DFT results

According to DFT-PBE, a (100)-oriented surface of TiSi (titanium monosilicide) (Cmmm) (t_film = 10.8 Å) (remark: doubtful) has a density of states within about 0.2 eV of the Fermi level of 0.633 states/eV per atom. At the DFT-PBEsol level, Nb2Cd3P4 (P-43m) shows a volume of 21.5 Å³/atom. According to DFT-PBE, TiMoN2 (P-3m1) (remark: without LO-TO splitting) has a highest zone-center phonon of 593 cm-1. According to DFT-PBE, a Sc3Al2N5(010) slab (Immm) (t_film = 6.6 Å) has an electron affinity of 2.93 eV. At the revPBE level, a Si2CGe(11-20) slab (R3m) (t_film = 5.3 Å) (remark: doubtful: it includes the strain energy of another functional's geometry) shows a surface energy of 1.07 J/m2. According to DFT-PBEsol, a MnPdTe2(10-10) slab (P-3m1) (t_film = 3.6 Å) has a magnetic moment of 0.99 μB/atom. At the DFT-PBEsol level, a B20 nickel monosilicide(001) slab (t_film = 8.9 Å) shows a surface energy of 1.08 J/m2. At the DFT-PBE level, the (11-20) surface of BaYbPBr (R3m) (6.7 Å film) (remark: 4f levels left out) shows a theoretical smallest direct gap of 0.758 eV.